DFT results

Crystal  Space group  System  Theory  Remark  Result
NaC2Se2  C2/m  -  AM05  -  volume 26 Å³ per atom
kesterite Cu2ZnGeS4  I-4  (100) plane strained biaxially by +1%  r2SCAN  without LO-TO splitting  highest zone-center phonon frequency 363 cm⁻¹
hexagonal IrZnIn2  P6_3/mmc  -  PET-OMAD-S (machine-learned potential)  -  formation energy -0.1 eV per atom
monoclinic SrCa2In2As4  C2/m  -  SOGGA11  -  mean electron effective mass 0.34 electron masses